Simulation summary

Ga2 Mg1 Sr1 Zn1 (1 0 0) surface (space group I-4m2, #119), film thickness 8.7 Å
functional: DFT (PBEsol)
surface energy: 0.96 J/m²